Simulation summary

When AcCoGeH (P4/nmm) is calculated with r²SCAN, the E_form is -0.59 eV/atom. When Fe9V2Zr (R-3m) is calculated with r²SCAN, the mean Zr Bader volume is 14.1 Å3, the mean V Bader volume is 12.2 Å3 and the mean Fe Bader volume is 13.4 Å3.